Calculated properties

compound & space group & case & experiment & functional & remark & result \\
\hline
AsB$_{4}$PSb$_{2}$ & Pmm2 & Si-on-As substitution, 1/8 substitution & - & rev-vdW-DF2 & doubtful: it includes the strain energy of another functional's geometry & ΔE$_{sub}$ 0.1 eV \\
ZrNi2Si2 & I4/mmm & Sb substituting for Si, 1 in 10 & - & optPBE-vdW & - & density of states N(E) averaged over approximately E$_{F}$ ± 0.4 eV 0.587 states/eV per atom \\
N$_{2}$S$_{2}$SeY$_{4}$ & C2/m & (010) surface plane, 7.6 Å thick film & - & HISS & - & E$_{vac}$ − E$_{CBM}$ 2.5 eV \\
L12 Fe$_{3}$Ge & - & Re-on-Fe substitution, 16.7% Re substitution & - & HISS & - & density of states N(E) averaged over approximately E$_{F}$ ± 0.4 eV 0.228 states/eV per atom; DOS spin polarization near E$_{F}$ -9.40 %; net spin magnetic moment per cell 14.84 Bohr magnetons; highest spin moment of any atom 3.166 Bohr magnetons \\
Bi$_{2}$CaO$_{4}$ & C2/m & (001) surface plane, 18.3 Å thick film & - & HSE03 & - & calculated direct band gap 3.038 eV \\
Heusler Co$_{2}$FeGe & - & Bi-on-Co substitution, 1/16 substitution & - & PBEsol & - & ΔE$_{sub}$ 5.1 eV \\
Al$_{4}$GaIn$_{3}$Sb$_{8}$ & Pm & - & - & PBEsol & doubtful: the gap is so narrow that the bands may be inverted & m$_{e}$* 0.04 m0 \\
AlB$_{3}$N$_{4}$ & R3m & (11-20) surface plane, 5.4 Å thick film & - & r2SCAN & - & E$_{vac}$ − E$_{CBM}$ 2.0 eV \\
In$_{5}$NP$_{4}$ & Cm & neutral P vacancy defect (site 3 of 4), supercell size: 30 atoms, reference: pure elements & - & PET-OMat-S+D3(BJ) (machine-learned potential) & - & E$_{f}$ 1.8 eV \\
Mo3Al2C & P4132 & Fe substituting for Mo, 1 in 12 & - & r2SCAN & - & length of lattice vector a 6.835 Å; doped-site bond distance d$_{avg}$, averaged over the 2 nearest neighbours 2.057 Å; relative change in mean atomic volume -0.993 % \\
Ag$_{8}$Au$_{2}$Bi$_{3}$SbSn$_{2}$ & Fmm2 & - & - & PBEsol & - & E$_{f}$ 0.1 eV atom⁻¹ \\
CaLaZn & I4mm & (110) surface, 10.2 Å film & - & r2SCAN & - & workfunction 2.9 eV \\
Ge$_{4}$HfSc & Amm2 & - & - & PBEsol & - & calculated energy gap 0.0 eV \\
Br$_{6}$Ca$_{2}$Mn & P-31m & neutral Br vacancy defect, cell size N$_{atoms}$ = 27 & - & PBEsol+DMFT & - & largest paramagnetic-state d-shell local moment at long times 4.880 Bohr magnetons; largest instantaneous d-shell magnetic moment 4.892 Bohr magnetons \\
ScTl2BiS4 & P2/m & Se substituting for S (6-fold site), 1 in 16 & - & PBEsol & - & ΔE$_{sub}$ 0.2 eV \\
IrSn & P-3m1 & Zr-on-Sn substitution, 1/18 substitution & - & PBEsol & - & density of states N(E) averaged over approximately E$_{F}$ ± 0.4 eV 0.449 states/eV per atom \\
kingstonite (Rh$_{3}$S$_{4}$) & - & neutral S vacancy defect (site 1 of 4), 42-site supercell, μ_S at the S-rich limit & - & MACE-MPA-0 (machine-learned potential) & - & E$_{f}$ 1.9 eV \\
AlAu$_{3}$Pd$_{4}$ & I4/mmm & (100) surface plane, 6.1 Å thick film & - & r2SCAN & - & workfunction 5.1 eV \\
CoIrMn$_{4}$Si$_{2}$ & P-4m2 & Pt-on-Ir substitution, 1/4 substitution & - & PBEsol & - & length of lattice vector a 4.007 Å; c lattice constant 5.666 Å; doped-site bond distance d$_{avg}$, averaged over the 8 nearest neighbours 2.516 Å; relative change in mean atomic volume 0.403 % \\
Cu$_{4}$GeS$_{8}$TiZn$_{2}$ & Pm & - & - & HSE06 & - & calculated energy gap 2.0 eV \\
Al$_{3}$Mn$_{4}$Ta & P4/mmm & (110) surface plane, 10.6 Å thick film & - & HISS & - & magnetization M 1.7 μB per atom \\
TaNb5Ir2 & P-4m2 & - & - & r2SCAN+SOC & - & density of states N(E) averaged over approximately E$_{F}$ ± 0.4 eV 0.648 states/eV per atom \\
Cu2Te & Cmcm & - & Cu2Te (phase not stated): optical gap 1.08 eV & HSE06+D3(BJ) & - & calculated energy gap 0.0 eV \\
CdMgO$_{10}$Zn$_{8}$ & Cmmm & - & - & HSE06 & - & ρ 6.677 g/cm3; average distance from each atom to its closest neighbor 2.108 Å; length of lattice vector a 4.354 Å; unit cell dimension b 21.52 Å; c lattice constant 4.352 Å; Mg–neighbour distance averaged over the 6 closest atoms 2.160 Å \\
Ti2WCu & P4/mmm & neutral Ti-on-Cu antisite, 32-atom cell & - & r2SCAN+rVV10 & - & density of states N(E) averaged over approximately E$_{F}$ ± 0.4 eV 0.957 states/eV per atom \\
Cr$_{2}$Ti & Fd-3m & Mn-on-Cr substitution, 1/16 substitution & - & vdW-DF-cx & - & density of states N(E) averaged over approximately E$_{F}$ ± 0.4 eV 0.663 states/eV per atom \\
H$_{4}$I$_{2}$MgO$_{2}$ & C2/m & Te-on-I substitution, 1/6 substitution & - & HSE06 & - & ΔE$_{sub}$ 2.3 eV \\
Ag$_{8}$Ga & I4/mmm & - & - & HSE06 & doubtful: it includes the strain energy of another functional's geometry & E$_{f}$ 0.0 eV atom⁻¹ \\
Cu$_{4}$PtRh & P4/mmm & - & - & PBEsol & - & E$_{f}$ 0.0 eV atom⁻¹ \\
PdRh$_{4}$V$_{5}$ & P4/mmm & - & - & PBEsol & - & E$_{f}$ -0.3 eV atom⁻¹ \\
IrLa$_{3}$Pd$_{2}$Sn$_{3}$ & P-62m & - & - & PBEsol & - & single-crystal elastic constant C33 166.6 GPa; single-crystal elastic constant C44 52.92 GPa; Voigt-Reuss-Hill Poisson ratio ν$_{VRH}$ 0.299; polycrystalline longitudinal elastic wave velocity v$_{l}$ 4.156 km s⁻¹; S-wave velocity of the polycrystalline material 2.227 km s⁻¹; Θ$_{D}$ (elastic) 260.7 K \\
Sn$_{2}$SrTe$_{3}$ & Immm & - & - & LDA & - & harmonic average of the effective mass of holes over crystal directions 0.148 m0 \\